Simulation summary

crystal, space group, method, result
post-titanite CaGe2O5, -, DD-r2SCANH with spin-orbit coupling, calculated energy gap 6.21 eV
LaYGa2O6, I4_1/a, r2SCAN, V/N 13.0 Å³/atom